Calculated properties

With rev-vdW-DF2, we obtain for CsSnBrI2 perovskite (P4/mmm) (-1.5% biaxial strain in the (001) plane) (remark: doubtful) a strain energy of 3.077 meV/atom. Calculations on hexagonal Pd₂CuSn intermetallic (P-6m2) (on the lattice of Au2CuSn) with rev-vdW-DF2 yield a near-Fermi-level density of states (DOS, window half-width ≈ 0.2 eV) of 0.546 states/eV per atom and a mean Fermi speed of 5.489 10⁵ m/s. With GGA-PBEsol, we obtain for orthorhombic magnesium zinc tin oxide MgZnSnO₄ (Imma) a G_VRH of 56.70 GPa and a Young's modulus (Voigt–Reuss–Hill average) of 152.1 GPa. Calculations on Mo2SSe3 (P3m1) (+1.5% biaxial strain in the (0001) plane, other dimensions held) with HSE06@PBE yield a calculated band-gap energy of 1.09 eV. Calculations on trigonal CdHgSSe (P3m1) (+2% biaxial strain in the (0001) plane) with PBE0 yield a calculated band-gap energy of 1.24 eV. With GGA-PBE, we obtain for Ge2SnTiO6 (R3m) a lowest Γ-point phonon frequency excluding acoustic modes (imaginary reported as negative) of 65.06 1/cm, a direction-averaged optical dielectric constant of 5.793 and a long-wavelength refractive index n∞ averaged over polarisation directions of 2.407. Calculations on trigonal Pt₃SSe₅ (P3m1) (-2% biaxial strain in the (0001) plane) with PBE+D3(BJ) yield an ε⊥ (normal to the (0001) plane) of 3.163 %. With BLYP, we obtain for trigonal tungsten cobalt silicide WCoSi (P3₁12) a ΔEf of 0.09 eV/atom.